Computed values

| Formula | Symmetry | Case | Theory | Remark | Result |
|---|---|---|---|---|---|
| IrFr₃F₆ | Fm-3m | (110) facet, 6.8 Å thick | GGA-PBEsol | doubtful: the cells may differ in a second way, such as a distortion that only some of them made, so their differences needn't come from the stated change | theoretical smallest direct gap 1.447 eV |
| Y2Co12P7 | P-6 | Ta substituting for Y (15-fold site), 1 in 4 | PET-OMat-S (machine-learned potential) | - | substitution energy 1.68 eV |
| potassium magnesium chloride (KMgCl₃) | P4/mbm | neutral vacant K site, 40-atom supercell, referenced to the pure elements | r²SCAN | - | defect formation energy 5.84 eV |
| Ga₃AlGe₂O₁₀ | Cm | - | GGA-PBEsol | - | energy of formation -2.04 eV/atom |
| In₂ScY₂ | P4/mbm | - | GGA-PBEsol | - | energy of formation -0.45 eV/atom |
| Mo4AlS8 | I-4m2 | (001) surface, 14.5 Å film | HSE | - | largest spin moment on one atom 0.254 μB |
| Ru₃Nb₂Ca | P4/mmm | - | r2SCAN+SOC | - | volume 17.2 Å³/atom |
| trititanium aluminide (Ti₃Al) | I4/mmm | Pb at the Al position, 1 out of 9 | PET-OMat-S (machine-learned potential) | - | substitution energy 0.88 eV |